MnRuRhGa in F-43m by r2SCAN meta-GGA -> net magnetic moment μ 0.00 μ_B/atom
Rh5Ni2Fe in I4/mmm, tetragonal by r2SCAN meta-GGA -> net magnetic moment μ 0.89 μ_B/atom
ordered Ba0.625Sr0.375 in Pmm2, orthorhombic by r2SCAN meta-GGA -> net magnetic moment μ 0.01 μ_B/atom
NaFe3(PO4)3 in C2/c by r²SCAN+U -> net magnetic moment μ 0.00 μ_B/atom
OsLiCl6 in C2/m, monoclinic by r²SCAN+rVV10 -> net magnetic moment μ 0.00 μ_B/atom
Ag5Co2La4 in P2/m, monoclinic by r2SCAN meta-GGA -> net magnetic moment μ 0.10 μ_B/atom
Cr4Mn5O12 in P-1, triclinic by r²SCAN+U -> net magnetic moment μ 0.19 μ_B/atom
TlRuV2O8 in C2/m by r2SCAN meta-GGA -> net magnetic moment μ 0.00 μ_B/atom
NiK4F6 in R-3c, rhombohedral by r²SCAN+U -> net magnetic moment μ 0.18 μ_B/atom
YbGeTe3 in P-31m by r²SCAN+rVV10 -> net magnetic moment μ 0.00 μ_B/atom
Sr2La2MgRu3O12 in P21/c by r2SCAN meta-GGA -> net magnetic moment μ 0.30 μ_B/atom
Fe2La5B6 in R-3m, rhombohedral by r2SCAN meta-GGA -> net magnetic moment μ 0.00 μ_B/atom
Fe2AgS3 in P2_1/c, monoclinic by r2SCAN meta-GGA -> net magnetic moment μ 0.00 μ_B/atom
AlNiPt2 in Cmmm, orthorhombic by r2SCAN meta-GGA -> net magnetic moment μ 0.21 μ_B/atom
OsCs2Cl4F2 in I4/mmm, tetragonal by r²SCAN+rVV10 -> net magnetic moment μ 0.00 μ_B/atom
KUI2Br8 in P-1 by r²SCAN+rVV10 -> net magnetic moment μ 0.08 μ_B/atom